First-principles data

Compound; System; Theory; Remark; Result
COOH on the (111) surface of iridium precovered with 3.9 CO species per nm²; slab area 1.03 × 10⁻¹⁴ cm² per cell; optB88-vdW//rev-vdW-DF2; the same calculation in rev-vdW-DF2 missed its lab check on clean surfaces; "ΔEf (vs. H2O(g), CH4(g), H2(g)) 1.15 eV; coverage-induced change in adsorption energy from the clean surface (positive if weaker) 0.17 eV"
gas-phase activation of HBr by Ir(acac)(CO)2 to give the oxidative-addition product IrH(acac)Br(CO)2; acac: acetylacetonate; ωB97X-D3(BJ); -; "Hirshfeld charge of Ir in the first reactant 0.09 e; second reactant's reacting Br–H bond length 1.42 Å; Mayer bond order (MBO) of the reactive Br–H bond in the second reactant 0.99; q_Hirshfeld(Br) in reactant 2 -0.10 e"
aqueous reaction NH2OH + H16Si10 (SMILES [SiH2]1[SiH]2[SiH2][SiH]3[SiH2][SiH]1[SiH2][SiH]([SiH2]2)[SiH2]3) → H19NOSi10 (SMILES NO[SiH]1[SiH2][SiH]2[SiH2][SiH]([SiH3])[SiH2][SiH]([SiH2]1)[SiH2]2); pure water as a continuum only, non-dissociated solutes at 1 mol/L; ωB97M-V/SMD//B3LYP-D4; checked against only a few measurements; "ΔG_rxn at 25 °C -16.7 kJ mol⁻¹; electronic energy of reaction -53.1 kJ mol⁻¹"
reaction Mo(CH2CHCH2)Cp(CO)2* → Mo(CH2CCH2)Cp(CO)2* + H* on Mo(321) precovered with 10.8 H per nm²; slab area 1.67 × 10⁻¹⁴ cm² per cell; rev-vdW-DF2; "this method missed its lab check on clean surfaces' barriers; an adsorbate's ring lies on the surface, and has nearly left its metal; the barrier may be too low, as DFT didn't follow the whole path"; activation energy (Ea) relative to the adsorbed reactant state 0.19 eV
second transition state in the aqueous cleavage of the Si-Si bond of SiH(OH)2-SiH3 (a cluster model of silicon) by OH⁻ with N(CH3)4⁺; "3 further explicit waters, etchant at 1 mol/L, its parts already together, associative path; at this point: Si-Si breaks"; B3LYP-D4/C-PCM; -; "internuclear distance of the scissile Si–Si bond to the leaving group 2.949 Å; imag. freq. (abs. value) 148 cm-1"
As1 Ga1; arsenic-site vacancy paired with hydrogen in an interstitial position, spin magnetic moments of 1 and 0 μB in charge states -1 and -2, respectively; DD-r2SCAN; "one charge is never the lowest (negative U); the same atoms are lower as another defect; one vibration describes it poorly; from an extrapolated curve; such values missed their lab check"; mean number of phonons emitted (Huang–Rhys factor) on relaxing in charge state -1 from the charge -2 geometry 46
aqueous conversion of [Y(C2H4NO2)(OH)(H2O)5]⁺ (dodecahedral, singlet, ligand bound by 1 amine N and 1 carboxyl O) to [Y(C2H4NO2)(OH)(H2O)4]⁺ (pentagonal bipyramidal, singlet, ligand bound by 1 amine N and 1 carboxyl O); "balanced by liquid water; ligand, in any protonation state: glycinate"; LC-ωPBE-D3(BJ)/SMD//B3LYP-D4 with no outer waters; not checked against measurements; standard Gibbs free energy change at 25 °C -9.3 kJ mol⁻¹
InGaZnO4 (R3m) with W on 6.25% of the Zn sites (7.7×10²⁰ cm⁻³); crystal with Ga and Zn in separate layers, periodic array of neutral dopants, at the undoped r2SCAN lattice, site symmetry 3m, no spin-orbit coupling; LAK on r2SCAN geometries; the same calculation in HSE06 missed its lab check; "εF − εv 3.396 eV; increase in the optical absorption threshold energy 1.439 eV; conduction-electron optical mass m_opt 0.499 m_0; ħω_p 2.06 eV"